Computed values

Within G0W0@r²SCAN, LiPd2 (R-3m, rhombohedral) (start: r²SCAN) is found to have a quasiparticle weight Z at the Fermi level by G0W0 from r2SCAN of 0.65, a narrowing of the bands at the Fermi level by G0W0 from r2SCAN of 9 % and an occupied bandwidth by G0W0 from r2SCAN of 6.33 eV.